BaRhAl6 (P4/mmm)
functional: hybrid DFT (HSE06)
remark: doubtful: it includes the strain energy of another functional's geometry
energy of formation: -0.49 eV per atom

ErZnAsO (R-3m)
functional: SevenNet-0 (machine-learned potential)
energy of formation: -1.83 eV per atom

ZrTiNbN3 (P312)
functional: DFT (PBEsol)
energy of formation: -1.41 eV per atom

GaClBrI (P21/m)
functional: PET-MAD-S 1.6+D3(BJ) (machine-learned potential)
energy of formation: -1.03 eV per atom